First-principles data

Calculations on the tin germanide Sn2Ge3 (space group Imm2) with SOGGA11 yield a volume of 27.5 Å³/atom.
With SOGGA, we obtain for V2CN (space group Amm2) a volume of 9.3 Å³/atom.